Calculated properties

formula; symmetry; functional; volume per atom [Å³/atom]
MnFe2P (manganese iron phosphide); No. 225; DFT (PBE); 10.7
CsNbCl6; F-43m; DFT (PBE); 38.1
CsCuSe (cesium copper selenide); No. 167; r²SCAN+rVV10; 35.0
YNiGe; Pnma; DFT (PBE); 17.9